Calculated properties

the F-transfer step from adsorbed SiH3F to the Mo(110) surface, SiH3F* → SiH3* + F* was studied in RPBE//rev-vdW-DF2 (remark: it probably has a faster way to split), where its activation barrier from the adsorbed reactant equals 1.49 eV and its energy of the transition state relative to the gas-phase reactant equals -0.37 eV.
the F-transfer step from adsorbed RuF2 to the Ru(0001) surface, RuF2* → RuF* + F* was studied in optB88-vdW//rev-vdW-DF2 (remark: the same calculation in rev-vdW-DF2 missed its lab check), where its activation barrier from the adsorbed reactant equals 0.15 eV.
Within RPBE//rev-vdW-DF2, Rh(cyclo[C(CHCH3)CHCHCHCH])(chd)* → Rh(chd)* + cyclo[C(CHCH3)CHCHCHCH]* on Rh(211) (chd: 1,3-cyclohexadiene) is found to have an activation barrier from the adsorbed reactant of 0.37 eV.